{"formula": "Ni2CuAl3", "sg": "Cmmm", "case": "at 5 gigapascals", "xc": "PBEsol", "atomic volume [Å^3/atom]": 12}
{"formula": "ordered InTe0.5S0.5", "sg": "Pmn21", "case": "+1% uniaxial deformation along [001]", "xc": "PBEsol", "remark": "doubtful: it relaxed to a cell whose proportions differ from the given one's by over 8%", "atomic volume [Å^3/atom]": 27}
{"formula": "Ti3AlB", "sg": "Pm-3m", "xc": "PBEsol", "atomic volume [Å^3/atom]": 15}
{"formula": "Zr2AgAl", "sg": "P4/mmm", "case": "+1.5% uniaxial deformation along [110]", "xc": "MS-B86bl", "atomic volume [Å^3/atom]": 20}